## cobalt monosilicide (P2$_{1}$3), random distribution of interstitial oxygen, concentration of 6.2 per 100 lattice sites, magnetic moments initialized parallel
GGA-PBEsol results
minimum interatomic distance r$_{min}$ for O-O pairs: 2.38 Å
smallest separation between any oxygen atom and its nearest cobalt neighbour: 1.78 Å
smallest separation between any oxygen atom and its nearest silicon neighbour: 1.70 Å
minimum interatomic distance r$_{min}$ for Co-Co pairs: 2.36 Å
smallest separation between any cobalt atom and its nearest silicon neighbour: 2.06 Å
minimum interatomic distance r$_{min}$ for Si-Si pairs: 2.41 Å